{"compound": "Sr2GeO4 (strontium orthogermanate)", "space_group": "P2_1/c", "system": "arsenic on the germanium site (AsGe), growth conditions giving the lowest defect formation energy", "method": "r2SCAN with HSE06 band edges", "E_form (E_F at midgap) [eV]": -0.46}
{"compound": "Sr5In2N4", "space_group": "Cmce", "method": "r2SCAN", "formation energy relative to the convex hull [meV/atom]": 0.0, "energy of cohesion [eV per atom]": 3.67, "density of states at the Fermi level [per eV per atom]": 0.17, "bare electronic specific heat coefficient γ [mJ/(mol K²)]": 4.4}
{"compound": "FeNi3Pt4", "space_group": "I4/mmm", "method": "r2SCAN + spin-orbit coupling", "orbital moment μ_L of Fe for spins parallel to the c axis [μ_B]": 0.077, "orbital moment μ_L of Pt for spins parallel to the c axis [μ_B]": 0.085, "Fe orbital moment for magnetization along [110] [μ_B]": 0.076, "Pt orbital moment for magnetization along [110] [μ_B]": 0.104}
{"compound": "NbP2O7 (niobium pyrophosphate)", "space_group": "P2_1", "method": "r2SCAN", "root-mean-square displacement of Nb along one axis at 298 K [Å]": 0.072, "root-mean-square displacement of P along one axis at 298 K [Å]": 0.081, "root-mean-square displacement of O along one axis at 298 K [Å]": 0.108}
{"compound": "Ca3MgZn", "space_group": "Pm-3m", "method": "r2SCAN", "Mg-site V_zz [×10²¹ V/m²]": -1.07, "Mg quadrupolar asymmetry parameter η_Q": 0.00, "Mg quadrupolar coupling constant C_Q (absolute value) [MHz]": 5.16, "maximum magnesium nuclear quadrupole resonance (NQR) frequency [MHz]": 1.55, "Zn-site V_zz [×10²¹ V/m²]": -2.22, "Zn quadrupolar asymmetry parameter η_Q": 0.00}
{"compound": "Ca2La3N4", "space_group": "C2/m", "method": "HSE06", "calculated direct band gap [eV]": 0.64}
{"compound": "Ca5P3", "space_group": "I4/mcm", "method": "r2SCAN+rVV10 shifted to the HSE06 gap", "calculated absorption onset energy minus bandgap [eV]": 0.29, "threshold energy for direct absorption of 10 per micrometer [eV]": 1.50, "optical absorption coefficient for vertical transitions at a wavelength of 589 nm [per μm]": 17, "ideal PCE at 0.5 μm absorber thickness (direct transitions only) [%]": 24.5}
{"compound": "Ti4NbNi", "space_group": "P4/mmm", "method": "r2SCAN", "average on-site plus induced spin moment μ_s per Ni [μ_B]": 0.33}
{"compound": "CsMgPuTe3", "space_group": "Cmcm", "method": "r2SCAN+rVV10 shifted to the HSE06 gap", "n (E ∥ a, λ = 589 nm)": 3.01, "refractive index at 589 nm for light polarized along b": 2.40, "refractive index n in the crystallographic c direction at λ = 589 nm": 2.61}
{"compound": "VFeRuIr", "space_group": "Pmmm", "method": "r2SCAN + spin-orbit coupling", "μ_orb of Fe (spins ∥ a) [μ_B]": 0.041}
{"compound": "Na2Mn(CO3)2", "space_group": "R-3", "method": "r2SCAN + spin-orbit coupling", "magnetic anisotropy energy density [MJ/m³]": 0.0023, "magnetocrystalline anisotropy energy [meV per magnetic atom]": 0.0017}
{"compound": "Sr2Mg2Pt", "space_group": "C2/c", "method": "r2SCAN", "Pt-site V_zz [×10²¹ V/m²]": -7.56, "Pt quadrupolar asymmetry parameter η_Q": 0.11}
{"compound": "Ge4As2Te7", "space_group": "R-3m", "system": "free carriers (electrons)", "method": "r2SCAN + spin-orbit coupling", "remark": "The undoped crystal's own electrons and holes change the coefficient by 10 μV/K or more up to 10¹⁹ per cm³ at 300 K, up to 10²⁰ at 600 K and up to 10²⁰ at 900 K, and the second set's often at heavier doping and lower temperature too. Those values, of which some even have their sign reversed, hang on the gap, and on giving electrons and holes the same relaxation time. r2SCAN can close a real gap", "Seebeck coefficient (1e+18 cm⁻³ doping, 300 K) [μV/K]": 18}
{"compound": "NaCdIrCl6", "space_group": "P-31c", "system": "193Ir Mössbauer parameters", "method": "r2SCAN+rVV10", "quadrupolar splitting for Ir [mm/s]": -0.02, "Ir-site V_zz [×10²¹ V/m²]": -0.16, "Ir quadrupolar asymmetry parameter η_Q": 0.00}
{"compound": "Rb3Sb2Br9", "space_group": "P-3m1", "method": "revTPSS", "formation energy from the elements [eV per atom]": -1.20}
{"compound": "CaAuIn4", "space_group": "Cmcm", "method": "r2SCAN", "Au-site V_zz [×10²¹ V/m²]": 3.52, "Au quadrupolar asymmetry parameter η_Q": 0.22}
{"compound": "Ta6Fe5Co", "space_group": "Immm", "method": "r2SCAN + spin-orbit coupling", "magnetic anisotropy energy density [MJ/m³]": 0.079, "magnetocrystalline anisotropy energy [meV per magnetic atom]": 0.014}
{"compound": "TiNbMn2", "space_group": "Fm-3m", "method": "r2SCAN", "formation energy relative to the convex hull [meV/atom]": 36}
{"compound": "Gd(SO4)Cl", "space_group": "P2_1/c", "system": "at T = 300 K", "method": "r2SCAN", "κ_L along b in a single 100 nm grain [W/mK]": 1.3}
{"compound": "CdSi0.767Sn0.233P2", "space_group": "I-42d", "system": "randomly mixed alloy", "method": "HSE06", "calculated bowing parameter b of the energy gap [eV]": 0.25}
{"compound": "Zr3VZn8", "space_group": "R3m", "method": "r2SCAN", "formation energy relative to the convex hull [meV/atom]": 3}
{"compound": "NiIr2Pt", "space_group": "Pmm2", "method": "r2SCAN", "paramagnetic Curie temperature θ_p [K]": 51}
{"compound": "La2PdO5", "space_group": "I4/m", "method": "HSE06", "calculated band gap [eV]": 0.42}
{"compound": "PbI2/MgAl2Se4 bilayer", "method": "r2SCAN+rVV10 with HSE06 band edges", "electron barrier from MgAl2Se4 into PbI2 [eV]": -1.060}